Crystal, Space group, Theory, Shear modulus G [GPa], Young's modulus of elasticity [GPa], lab value
titanium oxide (Ti3O4), No. 139, DFT-r2SCAN, 121, 310, -
In2GeSe, No. 122, r2SCAN+rVV10, 22, 57, -
face-centered cubic Hf, -, DFT-r2SCAN, 49, 128, "Hf (hcp, P63/mmc): shear modulus 56 GPa (polycrystal, 298 K); Hf (hexagonal, P63/mmc): Young's modulus 138 GPa (298 K)"
AgIn(SeO4)2, No. 12, DFT-r2SCAN, 20, 52, -
titanium nickel silicide (Ti2Ni2Si3), No. 63, DFT-r2SCAN, 90, 231, -
yttrium thorium nitride (YThN2), No. 123, DFT-r2SCAN, 103, 259, -
TiFe, Pm-3m, DFT-r2SCAN, 117, 295, -
barium protactinium oxide (BaPaO3), No. 221, DFT-r2SCAN, 56, 145, -
Mg3Al intermetallic, No. 221, DFT-r2SCAN, 28, 71, -
cubic MgO2, -, DFT-r2SCAN, 94, 230, -
titanium nickel phosphide (TiNi4P2), No. 136, DFT-r2SCAN, 78, 209, -
rocksalt YN, No. 225, DFT-r2SCAN, 129, 308, -
CaAgTl, P-6m2, DFT-r2SCAN, 23, 59, -
zinc molybdenum nitride (ZnMoN2), No. 186, DFT-r2SCAN, 125, 323, -
α-RbN3, No. 140, r2SCAN+rVV10, 11, 29, -
Cr2B, Fddd, DFT-PBEsol, 198, 492, -
rocksalt CaO, No. 225, DFT-r2SCAN, 82, 200, "shear modulus 76.1 GPa (lime, ultrasonic), Young's modulus 200 GPa (ceramic)"
Bi4Se3S3, R3m, r2SCAN+D4, 20, 49, -
HfTaRe2 intermetallic, No. 225, DFT-r2SCAN, 119, 310, -
tetragonal NaNbO3, No. 127, DFT-r2SCAN, 112, 269, -
SiSe, Cmc21, r2SCAN+rVV10, 21, 51, -
scandium selenide (ScSe2), No. 12, DFT-r2SCAN, 28, 69, -
Fe3C-type Pt3Si, -, DFT-r2SCAN, 49, 136, -
Sc2OSe2, C2/m, DFT-r2SCAN, 37, 95, -
YFe2Si2, I4/mmm, DFT-r2SCAN, 73, 183, -
2H-SiC, P63mc, DFT-r2SCAN, 201, 466, "SiC (α, P63mc): shear modulus 177 GPa (ceramic, sintered), Young's modulus 450 GPa (pressureless-sintered dense commercial ceramic)"
yttrium hafnium nitride (Y2Hf2N3), No. 12, DFT-r2SCAN, 114, 278, -
Zr3AlN, Cmcm, DFT-r2SCAN, 97, 239, -
gold indium oxide (AuIn3O6), No. 2, DFT-r2SCAN, 62, 166, -
Heusler ScCu2In, No. 225, DFT-r2SCAN, 52, 135, -
LiSi2N3, No. 36, r2SCAN+rVV10, 132, 314, -
WAl intermetallic, No. 129, DFT-r2SCAN, 124, 308, -